First-principles data

## isolated system of one neutral iron atom and one neutral ruthenium atom, pair energy minus the sum of the isolated-atom energies, lowest state found
scalar-relativistic LDA results
remark: not checked against measurements
energy relative to the separated atoms at R = 1.2 Å: 29.66 eV
energy relative to the separated atoms at R = 1.3 Å: 14.36 eV
energy relative to the separated atoms at R = 1.4 Å: 5.542 eV
energy relative to the separated atoms at R = 1.5 Å: 0.660 eV
energy relative to the separated atoms at R = 1.6 Å: -1.933 eV
energy relative to the separated atoms at R = 1.8 Å: -4.487 eV

## amorphous ternary oxide containing indium and zinc in a mole ratio of 1 to 3, O atom (neighbours Zn at 1.98 Å (which has 4 O), In at 2.06 Å (5 O), Zn at 2.07 Å (4 O), In at 2.17 Å (5 O); 3.47 Å from the defect) at an O vacancy (charge +2; the missing O was bonded to 1 In and 3 Zn; nearest metals Zn at 1.7 Å, In at 2.0 Å, Zn at 2.6 Å, Zn at 3.1 Å and Zn at 3.2 Å)
r²SCAN results
remark: such values missed their lab check; a learned potential made the glass
C_Q (e²qQ/h) of ¹⁷O: -2.47 MHz
asymmetry ηQ of the quadrupole coupling tensor: 0.70

## cyclo[CH2CH2CH2CH2CHCH](ads) on TiN(100), N/Ti-terminated
rev-vdW-DF2 results
max. C-C bond length (adsorbate): 1.53 Å

## L21 Cu2GaSc, crystal structure from r2SCAN
r2SCAN + spin-orbit coupling results
ρ₀ × λ, isotropic constant electron mean free path: 13.0 ×10⁻¹⁶ Ω m²

## amorphous oxide with a metal composition of In:Ga:Zn = 5:1:6, In atom (bonded to 6 O; 3.09 Å from the defect) at interstitial H (charge +1; as a hydroxyl; nearest metals Zn at 2.5 Å, In at 2.5 Å, Ga at 2.6 Å, Zn at 2.7 Å and Zn at 3.0 Å)
HSE06 on r2SCAN geometries results
remark: such values missed their lab check, which had only other elements; a learned potential made the glass; includes a lasting rearrangement of the glass
¹¹⁵In C_Q: 225 MHz

## reaction Rh(CH3NC(CH2)NCH3)(CO)2* → Rh(CO)2* + CH3NC(CH2)NCH3* on Si-terminated MnP-type RhSi(011) (axes b < a < c)
r2SCAN+rVV10//rev-vdW-DF2 results
remark: this method puts whole depositions too far uphill
reaction energy for separately adsorbed reactants and products: -0.15 eV

## In/Sb co-substituted anatase TiO2 with 2 In and 2 Sb on the Ti sublattice per 8 f.u., space group P2221, fully optimized lattice, most stable atomic arrangement found
r2SCAN+rVV10 results
remark: not checked against measurements
largest O displacement magnitude u_max from ideal positions: 0.18 Å

## MoSi2 (molybdenum disilicide) (I4/mmm), C11b structure, uniaxial compression along [110], all other stress components relaxed
r²SCAN results
relative volume change at 12% compressive strain: -7.5 %
relative volume change at 14% compressive strain: -8.2 %

## Si-N bond scission by aqueous H3PO4 in Si(NH2)3-NH2 (a model cluster for Si3N4), with 3 extra explicit water molecules and 1 M etchant, via an associative route
B3LYP-D4/C-PCM results
remark: this method missed its lab check; ωB97M-V's Si-N barriers are far below those from measured etch rates
Gibbs energy change at 25 °C on going from the structure at the foot of the ωB97M-V barrier to the one at its top: 50.6 kJ mol⁻¹

## α-Si3N4 (P31c), Cr on Si's site, on the 6c site with 4 N neighbours at a mean 1.74 Å, in the growth that favours it most, with chemical potentials relative to the elements of -0.72 eV for Cr and -1.6 eV for Si
r2SCAN with HSE06 band edges results
remark: a lower state may be missing; not checked against measurements
defect formation energy at the valence band maximum (q = -2): 9.92 eV

## CH3NCH2 adsorbed on Si-terminated NiSi2(111)
detailed balance with unit sticking on rev-vdW-DF2 results
remark: this method missed its lab check on binding energies
log10(kd/s⁻¹) for desorption at 200 °C: 3.8
log10(kd/s⁻¹) for desorption at 300 °C: 6.1
log10(kd/s⁻¹) for desorption at 400 °C: 7.8

## InGaZnO4 (IGZO) (P2/m), point defect Cr_Ga, Ga and Zn ordered in rows, charge +2, spin 1/2, about Cs symmetry, nucleus: Ga with 5 O at 1.86 to 2.10 Å, 3.33 Å from the atom with the most spin, mean of 2 alike
DD-PBE0 on HSE06 geometries results
⁶⁹Ga quadrupole coupling constant: 26.0 MHz
net unpaired spin inside the atomic Voronoi polyhedron: 0.000 electrons

## gaseous Nb(NtBu)F, name: (tert-butylimido)fluoroniobium
ωB97M-V//ωB97X-D3(BJ) results
ΔE_relax (cation, neutral geometry → cation geometry): -0.24 eV

## the reaction CHCHC* → CCHC* + H* on Al-terminated Al3Ta(110)
optB88-vdW//rev-vdW-DF2 results
remark: the same calculation in rev-vdW-DF2 missed its lab check; a much lower path may exist
activation energy from the adsorbed reactant: 1.37 eV

## the gas-phase reaction Mg(nPr)Cl → MgCl + nPr
a collision-limit estimate on ωB97M(2)//PBE0-D3(BJ) results
remark: not checked against measurements
log10 of the upper limit to the high-pressure-limit rate constant (s⁻¹) at 200 °C: -8.1
log10 of the upper limit to the high-pressure-limit rate constant (s⁻¹) at 300 °C: -3.5
log10 of the upper limit to the high-pressure-limit rate constant (s⁻¹) at 400 °C: -0.2

## clean W(110), H2O adsorbed on a full inhibitor layer of ethanol (bound by EtOH → C2H5O* + ½ H2; 6.7 per nm²), 1.48 nm² supercell
r2SCAN+rVV10 results
remark: includes a rearrangement of the surface
d(O_ads–W_surf), shortest: 2.15 Å
d(H_ads–O_surf), shortest: 1.40 Å
max. Δd/d0 of the molecule's O-H bonds on adsorption: 10 %
net Bader charge on the adsorbed molecule: 0.00 e

## Pca2₁ ZrO2 with 3.12% Sr on cation sites, compensated by vacancies on 1.56% of O sites, biaxially strained (+3%) (001) film, one Zr31SrO63 special quasi-random supercell, monodomain state, direction 1 the long axis and direction 3 the polar axis, with P measured from fluorite
GGA-PBEsol results
remark: not checked against measurements
piezoelectric modulus d33,f of a laterally clamped film along the surface normal: -9.33 pm/V

## borophosphosilicate glass (BPSG) with 3 B and 2 P atoms per 14 Si atoms (Si28B6P4O75 cell), reaction P-O + HF → P-F + H-O of one molecule with one P-O bond, product of attack on P bonded to 4 O at one representative 1.56 Å bond, leaving O bonded to 1 P and 1 Si, 134° bond angle at that O
r2SCAN+rVV10 results
remark: the glass is a bond-switching model
Bader atomic charge Q of the attacked phosphorus centre: 3.78 e
Bader charge on the leaving O atom: -1.51 e
partial charge (Bader) on the molecule's F: -0.82 e
net atomic charge of the transferred H from Bader analysis: 0.70 e

## Nb4Cl16F4 sublimation, 1 formula unit per primitive cell of the P-1 molecular crystal
rev-vdW-DF2 results
remark: this method missed its lab check on differences between like compounds
zero-point contribution to ΔH_sub: -2.5 kJ mol⁻¹

## Ru(0001) slab with an ordered (2×2) overlayer of O adatoms in threefold hcp positions (¼ monolayer), C atom (bonded to 3 H and N; one of 2 alike) of intact adsorbed HNMe2, adsorbed at an areal density of 0.99/nm²
r2SCAN ΔSCF on r2SCAN+rVV10 geometries results
remark: its lab check passed, but had no case like this
BE(C 1s) relative to the Fermi edge with single-line experimental calibration: 285.45 eV

## Ti:HfO2 in the non-polar Pbcn phase, 18.8% Ti on cation sites, 0 GPa, Hf26Ti6O64 quasirandom supercell, single configuration
HSE06 on r2SCAN+rVV10 geometries results
remark: not checked against measurements
calculated bandgap (counting any defect levels): 4.9 eV

## Mo(HI)NI3 adsorbed on Mo/N-terminated β-Mo2N(001)
rev-vdW-DF2 results
remark: this method missed its lab check; a bond is so stretched that an adsorbate may be little more than its pieces; close to its periodic image, so may depend on the cell's size; some starts fell apart, so it may be short-lived
ΔE_form (ref. Mo(s), HI(g), NH3(g), H2(g)): -5.65 eV

## parallel MoS2 bilayer at 50% of the in-plane displacement from AbA BcB to AbA CaC, sites labeled bottom to top, uppercase for anions and lowercase for cations
rev-vdW-DF2 in Quantum ESPRESSO on VASP's geometries results
remark: not checked against measurements; sensitive to the choice of valence shells
total energy referenced to the AbA BcB-stacked structure: 15.75 meV per unit cell

## otherwise H-covered Ge(001)-2×1, with its top layer of Si, band of the Si-H stretch of SiH2 bonded to two Ge (the higher in wavenumber of 2 such; one mode per cell) at the reacting site before the step Cl* + H* → HCl(g) (with both atoms from the first of two neighbouring top atoms that aren't dimerised (SiH-Cl and SiH-H); each site atom also has an outer H), cell area 2.6 nm²
r2SCAN+rVV10 results
remark: not checked against measurements; this method's intensities are noisy on Si and Ge, and weak ones by twofold or more
IR intensity per cell with the field normal to the surface: 4.4 km/mol